Calculated properties

When a surface Ir atom (bonded to 9 Ir, and to Ta of the adsorbate; 1.2 Å below the adsorbate-free surface's top heavy atom) beside reacted TaCl5 (split into Cl4Ta (on Ir and O) and Cl (on Ir)) on p(2×2)-O/Ir(111) (0.25 ML, fcc hollow) (coverage = 0.98/nm2) is calculated with r2SCAN ΔSCF on r2SCAN+rVV10 geometries (remark: its lab check passed, but had no case like this; other products may be lower), the Ir 4f7/2 BE (vs. E_F, one-point calibration to experiment) is 60.49 eV, the Ir 4f7/2 core-level shift with respect to the substrate line is -0.32 eV, the initial-state component of the Ir 4f7/2 binding energy shift with respect to the substrate line is -0.44 eV and the Ir 4f7/2 final-state shift vs. the substrate line is 0.12 eV.